Computed values

Calculations on a W substitutional in bcc tantalum with DFT (PBEsol) (remark: this method missed its lab check) yield a formation energy relative to the unstrained crystal at -1.5% hydrostatic volume strain of -45 meV, a formation energy relative to the unstrained crystal at +1.5% hydrostatic volume strain of 45 meV, a change in defect formation energy at -2% biaxial strain in the (110) plane of -58 meV, a change in defect formation energy at +2% biaxial strain in the (110) plane of 57 meV, a ΔEf at -1% strain under uniaxial stress along [100] of -7 meV and a ΔEf at +1% strain under uniaxial stress along [100] of 9 meV.
Calculations on a vacancy of N next to a vacancy of Si in beta-Si3N4 (space group P63/m) (in its lowest form at each charge) with HSE06 hybrid DFT (remark: the supercell may bias an open shell's anisotropy; not checked against measurements) yield a ΔEf (q = 0) at a hydrostatic volume change ΔV/V0 = -1.5% of 127 meV, a ΔEf (q = 0) at a hydrostatic volume change ΔV/V0 = +1.5% of -163 meV, a strain-induced shift in formation energy under -2% in-plane biaxial strain on (001), charge state q = 0 of 149 meV, a strain-induced shift in formation energy under +2% in-plane biaxial strain on (001), charge state q = 0 of -536 meV, a ΔE_form (-1% strain, uniaxial stress ∥ [100], q = 0, most stable orientation) of -17 meV and a ΔE_form (+1% strain, uniaxial stress ∥ [100], q = 0, most stable orientation) of -134 meV.
Calculations on an As atom occupying a Si lattice site adjacent to a B atom occupying a Si lattice site in alpha-quartz silica (in its lowest form at each charge) with HSE06 hybrid DFT (remark: not checked against measurements) yield a ΔEf (q = 0) at a hydrostatic volume change ΔV/V0 = -1.5% of -41 meV, a ΔEf (q = 0) at a hydrostatic volume change ΔV/V0 = +1.5% of 41 meV, a strain-induced shift in formation energy under +2% in-plane biaxial strain on (001), charge state q = 0 of 106 meV, a ΔE_form (-1% strain, uniaxial stress ∥ [100], q = 0, most stable orientation) of -44 meV and a ΔE_form (+1% strain, uniaxial stress ∥ [100], q = 0, most stable orientation) of 11 meV.
With HSE06 hybrid DFT, we obtain for a Se atom occupying a N lattice site in wurtzite aluminum nitride (space group P63mc, hexagonal) (in its lowest form at each charge) (remark: not checked against measurements) a ΔEf (q = 0) at a hydrostatic volume change ΔV/V0 = -1.5% of 361 meV, a ΔEf (q = 0) at a hydrostatic volume change ΔV/V0 = +1.5% of -354 meV, a strain-induced shift in formation energy under -2% in-plane biaxial strain on (001), charge state q = 0 of 627 meV, a strain-induced shift in formation energy under +2% in-plane biaxial strain on (001), charge state q = 0 of -640 meV, a ΔE_form (-1% strain, uniaxial stress ∥ [100], q = 0, most stable orientation) of 100 meV and a ΔE_form (+1% strain, uniaxial stress ∥ [100], q = 0, most stable orientation) of -119 meV.
With HSE06 hybrid DFT, we obtain for a vacancy of As next to interstitial H in zinc-blende AlAs (space group F-43m) (in its lowest form at each charge) (remark: not checked against measurements) a ΔEf (q = 0) at a hydrostatic volume change ΔV/V0 = -1.5% of -132 meV, a ΔEf (q = 0) at a hydrostatic volume change ΔV/V0 = +1.5% of 118 meV, a ΔEf at -2% biaxial strain in the (001) plane, lowest-energy defect orientation, q = 0 of -544 meV, a ΔEf at +2% biaxial strain in the (001) plane, lowest-energy defect orientation, q = 0 of 0 meV, a ΔE_form (-1% strain, uniaxial stress ∥ [110], q = 0, most stable orientation) of -136 meV and a ΔE_form (+1% strain, uniaxial stress ∥ [110], q = 0, most stable orientation) of -1 meV.
With HSE06 hybrid DFT, we obtain for a F atom occupying an O lattice site adjacent to a Ti atom occupying a Hf lattice site in monoclinic hafnium oxide (in its lowest form at each charge) (remark: the supercell may bias an open shell's anisotropy; not checked against measurements) a change in defect formation energy at -1.5% volumetric strain under hydrostatic deformation, charge state -1, Fermi level at the VBM of 64 meV, a change in defect formation energy at +1.5% volumetric strain under hydrostatic deformation, charge state -1, Fermi level at the VBM of -43 meV, a change in defect formation energy at -2% biaxial strain in the (001) plane for charge state -1, with the Fermi level at the VBM of 82 meV, a change in defect formation energy at +2% biaxial strain in the (001) plane for charge state -1, with the Fermi level at the VBM of -102 meV, a strain-induced shift in formation energy for charge state q = -1 with EF at the valence band maximum, uniaxial stress along [100], ε = -1% of 62 meV and a strain-induced shift in formation energy for charge state q = -1 with EF at the valence band maximum, uniaxial stress along [100], ε = +1% of -62 meV.
With HSE06 hybrid DFT, we obtain for a Cu atom occupying an Al lattice site in corundum (alumina) (in its lowest form at each charge) (remark: the supercell may bias an open shell's anisotropy; not checked against measurements) a change in defect formation energy at -1.5% volumetric strain under hydrostatic deformation, charge state -1, Fermi level at the VBM of 126 meV, a change in defect formation energy at +1.5% volumetric strain under hydrostatic deformation, charge state -1, Fermi level at the VBM of -125 meV, a change in defect formation energy at -2% biaxial strain in the (001) plane for charge state -1, with the Fermi level at the VBM of 217 meV, a change in defect formation energy at +2% biaxial strain in the (001) plane for charge state -1, with the Fermi level at the VBM of -444 meV, a formation energy at -1% strain under [100] uniaxial stress relative to the unstrained crystal, charge state -1, energetically most favourable orientation, Fermi level at the valence band maximum of 13 meV and a formation energy at +1% strain under [100] uniaxial stress relative to the unstrained crystal, charge state -1, energetically most favourable orientation, Fermi level at the valence band maximum of -104 meV.
With DFT (PBEsol), we obtain for a Ga atom occupying a Ta lattice site in rock salt tantalum carbide (remark: not checked against measurements) a formation energy relative to the unstrained crystal at -1.5% hydrostatic volume strain of -25 meV, a formation energy relative to the unstrained crystal at +1.5% hydrostatic volume strain of 17 meV, a change in defect formation energy at -2% biaxial strain in the (001) plane of -113 meV, a change in defect formation energy at +2% biaxial strain in the (001) plane of -9 meV, a ΔEf at -1% strain under uniaxial stress along [100] of -18 meV and a ΔEf at +1% strain under uniaxial stress along [100] of 1 meV.
With HSE06 hybrid DFT, we obtain for a Ta atom occupying a Si lattice site in 4H-silicon carbide (in its lowest form at each charge) (remark: not checked against measurements) a change in defect formation energy at -1.5% volumetric strain under hydrostatic deformation, charge state +1, Fermi level at the VBM of 160 meV, a change in defect formation energy at +1.5% volumetric strain under hydrostatic deformation, charge state +1, Fermi level at the VBM of -154 meV, a change in defect formation energy at -2% biaxial strain in the (001) plane for charge state +1, with the Fermi level at the VBM of 539 meV, a change in defect formation energy at +2% biaxial strain in the (001) plane for charge state +1, with the Fermi level at the VBM of -380 meV, a formation energy at -1% strain under [100] uniaxial stress relative to the unstrained crystal, charge state +1, energetically most favourable orientation, Fermi level at the valence band maximum of 157 meV and a formation energy at +1% strain under [100] uniaxial stress relative to the unstrained crystal, charge state +1, energetically most favourable orientation, Fermi level at the valence band maximum of -60 meV.
With DFT (PBEsol), we obtain for a H atom occupying a N lattice site in rock salt zirconium nitride (remark: not checked against measurements) a formation energy relative to the unstrained crystal at -1.5% hydrostatic volume strain of -4 meV, a formation energy relative to the unstrained crystal at +1.5% hydrostatic volume strain of -2 meV, a change in defect formation energy at -2% biaxial strain in the (001) plane of -59 meV, a change in defect formation energy at +2% biaxial strain in the (001) plane of -47 meV, a ΔEf at -1% strain under uniaxial stress along [100] of -9 meV and a ΔEf at +1% strain under uniaxial stress along [100] of -8 meV.
Calculations on a Hf atom occupying an In lattice site adjacent to the O self-interstitial in IGZO (space group P2/m, monoclinic) (with its cations ordered, in its lowest form at each charge) with HSE06 hybrid DFT (remark: not checked against measurements) yield a change in defect formation energy at -1.5% volumetric strain under hydrostatic deformation, charge state +1, Fermi level at the VBM of 170 meV, a change in defect formation energy at +1.5% volumetric strain under hydrostatic deformation, charge state +1, Fermi level at the VBM of -164 meV, a change in defect formation energy at -2% biaxial strain in the (001) plane for charge state +1, with the Fermi level at the VBM of 34 meV, a change in defect formation energy at +2% biaxial strain in the (001) plane for charge state +1, with the Fermi level at the VBM of 13 meV, a strain-induced shift in formation energy for charge state q = +1 with EF at the valence band maximum, uniaxial stress along [100], ε = -1% of 45 meV and a strain-induced shift in formation energy for charge state q = +1 with EF at the valence band maximum, uniaxial stress along [100], ε = +1% of -43 meV.
With HSE06 hybrid DFT, we obtain for a Cu atom occupying a Zn lattice site adjacent to a F atom occupying an O lattice site in wurtzite zinc oxide (space group P63mc, hexagonal) (in its lowest form at each charge) (remark: not checked against measurements) a ΔEf (q = 0) at a hydrostatic volume change ΔV/V0 = -1.5% of 78 meV, a ΔEf (q = 0) at a hydrostatic volume change ΔV/V0 = +1.5% of -82 meV, a strain-induced shift in formation energy under +2% in-plane biaxial strain on (001), charge state q = 0 of -182 meV, a ΔE_form (-1% strain, uniaxial stress ∥ [100], q = 0, most stable orientation) of 21 meV and a ΔE_form (+1% strain, uniaxial stress ∥ [100], q = 0, most stable orientation) of -25 meV.